At the GGA-PBEsol level, randomly located cobalt vacancy defects (V_Co) in CoSi2 (space group Fm-3m, No. 225) (5.8 defects per 100 lattice sites, i.e. 17% of the Co sublattice) shows a typical distance from Co to the nearest Co of 3.66 Å, a typical distance from Co to the nearest Si of 2.27 Å and a typical distance from Si to the nearest Si of 2.57 Å.